Task: estimate the r2SCAN+rVV10 result for monolayer NbOCl2 in the NbOI2 structure (ε_chain = -2%, other axis fixed, relaxed from a polar start) (remark: not checked against measurements; it has no polar well).
Answer: Nb-O distance (Nb with 6 neighbors) 1.90 Å, shortest Nb-Cl distance (Nb with 6 neighbors) 2.44 Å and longest Nb-Cl distance (Nb with 6 neighbors) 2.53 Å